Calculated properties

[HSE06 ΔSCF on r2SCAN geometries] non-crystalline In–Ga–Zn oxide with [In]:[Ga]:[Zn] = 2:1:3, In atom (with a share of the trapped electrons; neighbours O at 2.23, 2.25, 2.32 and 2.40 Å; nearest metal Zn at 2.98 Å; 1.75 Å from the defect) at an O vacancy holding one H (charge -1; as H on metal; the missing O was bonded to 2 In and 2 Zn; nearest metals Zn at 1.5 Å, In at 1.7 Å, Zn at 2.1 Å, In at 2.5 Å and In at 3.5 Å) (remark: not checked against measurements; a learned potential made the glass; it may ionize in a larger cell; metals trap two of the electrons, and in HSE06 such forms are almost never as stable as charge +1; without the cell's charged background, about 0.2 eV higher per unit of positive charge): In 3d chemical shift in binding energy, referenced to the average of all In sites in the defect-free film = -0.57 eV
[r2SCAN with semicore states] amorphous In-Zn-O with In:Zn = 2:1, In atom (bonded to 5 O at 2.05 to 2.28 Å), quenched, defect-free, sample ID 4 (remark: such values missed their lab check, which had only other elements; a learned potential made the glass): C_Q(¹¹⁵In) = 305 MHz